monoclinic Tl₄ScBr₇ [No. 12] by r²SCAN+rVV10 shifted to the HSE06 gap -> refractive index extrapolated to infinite wavelength 2.13, high-frequency dielectric constant 4.53, n(589 nm) 2.22, static electronic birefringence 0.085, birefringence (λ = 589 nm) 0.107, Abbe number Vd 16